DFT results

Crystal & Space group & Case & Functional & Remark & Result \\
\hline
rupture of the Si–O linkage of Si(OH)$_2$F-OSiH$_3$ (a molecular model of SiO$_2$) on attack by HF together with H$_3$PO$_4$ in water & - & microsolvated by 3 additional H2O, c(preassociated etchant) = 1 mol/L, associative path & ωB97M-V/C-PCM//B3LYP-D4 & this method missed its lab check; the change with temperature is unreliable & log10 of the Eyring rate per bond in s⁻¹ (80 °C, 1 mol/L of preassociated etchant) 3.3; log10 of the Eyring rate per bond in s⁻¹ (160 °C, 1 mol/L of preassociated etchant) 3.0 \\
amorphous In-Zn oxide (In:Zn = 1:1) & - & In atom (neighbours O at 2.08, 2.10, 2.14, 2.27 and 2.32 Å; nearest metal In at 3.23 Å; 3.03 Å from the defect) at interstitial H (charge 0; as H on metal; nearest metals Zn at 1.7 Å, In at 2.1 Å, Zn at 2.4 Å, Zn at 2.9 Å and In at 3.0 Å) & r2SCAN & a learned potential made the glass; the structure isn't a minimum in HSE06; this form is never the stable one in HSE06 & net s spin on the atom (in its PAW sphere) -0.002 electrons; net p spin on the atom (in its PAW sphere) -0.002 electrons; net d spin on the atom (in its PAW sphere) 0.000 electrons \\
Ne + Cr system (two neutral atoms in free space) & - & lowest-energy state found, classical scattering from the repulsive branch, as a function of c.m. collision energy & scalar-relativistic CCSD(T) & not checked against measurements & momentum-transfer cross section (at 100 eV) 2.59 Å²; momentum-transfer cross section (at 300 eV) 1.37 Å²; momentum-transfer cross section (at 1000 eV) 0.654 Å²; momentum-transfer cross section (at 3000 eV) 0.290 Å² \\
the gas-phase oxidative addition Ru(chd)(CO)2 + H2 → RuH2(chd)(CO)2 & - & chd: 1,3-cyclohexadiene & ωB97M-V//ωB97X-D3(BJ) & - & Eckart tunneling factor at the highest transition state (100 °C) 1; Eckart tunneling factor at the highest transition state (200 °C) 1; Eckart tunneling factor at the highest transition state (300 °C) 1; Eckart tunneling factor at the highest transition state (400 °C) 1 \\
hydrogen at an interstitial site near the interface of nitrided SiO$_2$ with the polar basal faces of 4H-SiC & - & nitrided SiO$_2$/4H-SiC(0001) interface 1 (Si face), 3.5 Å into the a-SiO$_2$, bound to 1 O in the +1 charge state and 1 Si in the -1 state & HSE06 & one site in one model; its depth differs with its charge & net spin moment (charge state +1) 0.00 μB; length of the H atom's shortest bond, to O (charge state +1) 0.973 Å; intrinsic atomic orbital (IAO) charge of the H atom (charge state +1) 0.44 e \\
bare Cu(100) & - & ordered monolayer of the thiol C8H18S (R-SH → RS* + ½ H2, R = octyl) & r²SCAN+rVV10 on rev-vdW-DF2 geometries & this kind of calculation missed its lab check; without the metal adatoms that real thiolates bind & packing density with the lowest energy per molecule (out of 3.94, 4.51 and 5.26) 3.94 molecules/nm² \\
unimolecular decomposition of OsS$_3$(g) to OsS$_2$(g) and S(g) & - & - & ωB97M-V//ωB97X-D3(BJ) & not checked against measurements & bond dissociation energy at 0 K 4.68 eV \\
multilayer MoSe$_2$ with 4 layers in AbA–BcB–CbC–BaB registry & - & stacking listed bottom to top, anions in uppercase & r²SCAN+rVV10 & not checked against measurements & mean electrostatic potential at layer 2's atoms minus layer 1's (from the bottom) -39.7 mV; electron transfer upward from layer 1 to layer 2 1.40 ×10¹² cm⁻²; mean electrostatic potential at layer 3's atoms minus layer 2's (from the bottom) -1.8 mV; electron transfer upward from layer 2 to layer 3 -0.02 ×10¹² cm⁻²; mean electrostatic potential at layer 4's atoms minus layer 3's (from the bottom) -54.2 mV; electron transfer upward from layer 3 to layer 4 1.56 ×10¹² cm⁻² \\
bare Pt(111) & - & reaction [C5H6O2]H* + MoCl5 → [C5H6O2]MoCl4* + HCl at a full inhibitor layer of acetylacetone (enol) (bound by Hacac → C5H7O2* + ½ H2; 2.4 per nm²), 1.67 nm² cell, gas at 10 Pa & transition-state theory on optB88-vdW//r²SCAN+rVV10 & not checked against measurements; with estimated vibrations & log10 of the net rate per site in s⁻¹, ignoring competing reactions (250 °C) -0.5; log10 of the net rate per site in s⁻¹, ignoring competing reactions (400 °C) -0.7; log10 of the net rate per site in s⁻¹, ignoring competing reactions (550 °C) -0.7 \\
wurtzite Al$_{0.75}$Sc$_{0.25}$N with 8.33% B on the cation sublattice & - & (0001) epitaxial film, -1% biaxial strain, alloy modeled by one Al$_{32}$Sc$_{12}$B$_4$N$_{48}$ SQS & PBEsol & not checked against measurements & static permittivity perpendicular to c (at fixed strain) 10.43; static permittivity along c (at fixed strain) 12.51 \\
amorphous In-Ga-Zn oxide (In:Ga:Zn = 3:1:2) & - & mean spectrum of 8 random O atoms, defect-free, quenched sample 2, 1 eV broadening, energy scale calibrated to ZnO's measured peak & LAK with a full core hole on r²SCAN geometries & such values missed their lab check; a learned potential made the glass & onset of the O K-edge absorption (where the cross-section reaches 0.25 Mb) 531.89 eV; centroid of the O K-edge absorption (over 528 to 548 eV) 538.42 eV; peak energy of the O K-edge absorption (1st of 2 peaks) 534.2 eV; peak energy of the O K-edge absorption (2nd of 2 peaks) 536.9 eV \\
gas-phase dissociative ionization e⁻ + InMe(NEt2) → In(NEt2) + CH3⁺ + 2 e⁻ & - & - & r²SCAN-D4//ωB97X-D3(BJ) & not checked against measurements & thermochemical threshold energy at 0 K 10.85 eV \\
Ce-doped polar orthorhombic ZrO$_2$ (Pca2₁) with Ce on 6.25% of cation sites & - & lattice-matched to the polar phase's (111) plane under -3% biaxial strain, own minimum-energy orientation, cation disorder from a single Zr$_{30}$Ce$_2$O$_{64}$ SQS & PBEsol & not checked against measurements & shortest edge of the pseudocubic cell 5.040 Å; middle edge of the pseudocubic cell 5.060 Å; longest edge of the pseudocubic cell 5.199 Å \\
otherwise H-terminated Si(001)-(2×1) & - & reaction SiHCl3(g) → SiHCl2* + Cl* (dissociative adsorption) at the two atoms of one dimer (bare Ge and bare Ge), 2.36 nm² surface cell & transition-state theory on rev-vdW-DF2//r²SCAN+rVV10 & r2SCAN+rVV10 missed its lab check on barriers & log10 of the rate of crossing the barrier in s⁻¹ (from the gas at 1 Torr, per free site, 400 °C) 0.2; log10 of the rate of crossing the barrier in s⁻¹ (from the gas at 1 Torr, per free site, 600 °C) 0.5; log10 of the rate of crossing the barrier in s⁻¹ (from the gas at 1 Torr, per free site, 800 °C) 0.7; log10 of the rate of crossing the barrier in s⁻¹ (from the gas at 1 Torr, per free site, 1000 °C) 0.8; log10 of the rate constant of crossing the barrier in s⁻¹ (from the adsorbed state, 400 °C) 8.7; log10 of the rate constant of crossing the barrier in s⁻¹ (from the adsorbed state, 600 °C) 9.3 \\
Mn + Pb system (two neutral atoms in free space) & - & lowest-energy state found, zero impact parameter, as a function of c.m. collision energy & scalar-relativistic Hartree-Fock & not checked against measurements & distance of closest approach (at 1000 eV) 0.660 Å; distance of closest approach (at 3000 eV) 0.4779 Å \\
a-InGaZnO$_4$ & - & O atom (bonded to 1 In, 1 Ga and 1 Zn; 3.23 Å from the defect) at interstitial H (charge +1; as a hydroxyl; nearest metals Ga at 2.5 Å, Zn at 2.5 Å, Zn at 2.7 Å, Ga at 2.8 Å and Ga at 3.0 Å) & HSE06 on r²SCAN geometries & such values missed their lab check; a learned potential made the glass; includes a lasting rearrangement of the glass & quadrupole coupling C_Q of ¹⁷O -3.46 MHz \\
SiH$_3$Cl* → SiH$_2$Cl* + H* on Si-terminated C54-TiSi$_2$(111) (8.8 preadsorbed Si/nm²) & - & surface cell area 1.36 nm² & rev-vdW-DF2 & not checked against measurements & reaction energy (each species adsorbed separately) -0.53 eV \\
amorphous-phase Al$_2$O$_3$, θ(F) = 7.2 nm⁻² & - & reaction Al* + F* + Hhfac(g) → Al(hfac)* + HF(g) at a top Al atom (originally bonded to 2 O and 2 F), 1.11 nm² surface cell & HSE06-D3(BJ)//r²SCAN+rVV10 & not checked against measurements; one patch of a glass that a learned potential made; the surface is metastable, as it has a lower form & reaction energy of the ligand's uptake -0.55 eV \\
LuCuAs$_2$ & P4/nmm & relaxed using the r2SCAN functional & LAK + Boltzmann transport with a constant mean free path & not checked against measurements & transverse orbital magnetoresistance Δρ/ρ (averaged over three axes, with field times mean free path at 100 T nm) 1.4 %; transverse orbital magnetoresistance Δρ/ρ (averaged over three axes, with field times mean free path at 1000 T nm) 55 %; longitudinal orbital magnetoresistance Δρ/ρ (averaged over three axes, with field times mean free path at 100 T nm) 0.57 %; longitudinal orbital magnetoresistance Δρ/ρ (averaged over three axes, with field times mean free path at 1000 T nm) 8.9 % \\
gas-phase reaction Al(CH3CH(CH2)CH3)2(CH3O) → Al(CH3CH(CH2)CH3)(CH3CHCH2)(CH3O) + CH3 & - & - & RPBE//PBE0-D3(BJ) & not checked against measurements & reaction enthalpy at 298 K 272.8 kJ/mol \\
hydroxylated α-cristobalite SiO$_2$(101) with 4.9 single silanols per nm², after adsorption of 4.9 HCl per nm² & - & 1.63 nm² surface cell & r²SCAN+rVV10 & from a provisional projection & mean ICOHP of the intact back bonds to O before the modification (surface Si bonded to 1 Cl of the added atoms) -9.00 eV; mean ICOHP of the intact back bonds to O after the modification (surface Si bonded to 1 Cl of the added atoms) -8.86 eV \\
wurtzite zinc monoxide & P6$_3$mc & vacancy-N pair (V$_\text{O}$–N$_\text{O}$), charge -1, Cs symmetry, local vibrational mode: the highest of 3 & r2SCAN & - & share of the mode's kinetic energy (on the defect's N) 0.83; share of the mode's kinetic energy (on a Zn 1.92 Å from the defect's N, the higher in share of 2 such) 0.04; share of the mode's kinetic energy (on a Zn 1.92 Å from the defect's N, the lower in share of 2 such) 0.04; angle of the motion from the c axis (for the defect's N) 79 degrees \\
HfZrO4 & Pc & W on Hf's site, net spin 1 μB at charge -5 and 0 μB at charge -6 & r2SCAN & one charge is never the lowest (negative U); the same atoms are lower as another defect; an unsure charge correction; one charge would lose its carrier to a band; the carrier changes its orbital on the way; the host also self-traps holes; from an extrapolated curve; such barriers missed their lab check, and real ones can be far lower & Marcus capture barrier (hole capture at charge -6) 2.38 eV \\
CCHCHC(C)CHC* dissociation into CCHCHCCHC* and C* on Rh(111) & - & - & harmonic transition-state theory on RPBE//rev-vdW-DF2 & the saddle has no imaginary mode on a rigid slab; the barrier may be too low, as DFT didn't follow the whole path & log10 of the forward rate constant in s⁻¹ (200 °C) 0.4; log10 of the forward rate constant in s⁻¹ (300 °C) 2.6; log10 of the forward rate constant in s⁻¹ (400 °C) 4.1; log10 of the backward rate constant in s⁻¹ (300 °C, per site at unit coverages) 5.4 \\